With PET-OMAD-S (machine-learned potential), we obtain for the vanadium tungsten silicide VW4Si10 (I4/mmm) (+2% biaxial strain in the (100) plane, other dimensions held) a total energy per atom referenced to zero strain of 16.43 meV atom⁻¹ and an average in-plane stress (σ_xx + σ_yy)/2 (tensile > 0) of 9.514 GPa.